Calculated properties

When NiZr2P [P2_1/m] is calculated with AM05, the density of electronic states g(E) within roughly 0.2 eV on either side of the Fermi level is 0.734 states/eV per atom.
We ran DFT-PBE on Ni2PtFe3 [C2/m] (under biaxial strain of +2% in the (001) plane) and found that its density of electronic states g(E) within roughly 0.2 eV on either side of the Fermi level is 0.635 states/eV per atom, its spin polarization ratio near the Fermi energy is -49.07 %, its maximum local spin moment is 2.772 μB, its total energy per atom referenced to zero strain is 7.847 meV per atom and its mean biaxial stress (tension positive) is 5.016 GPa.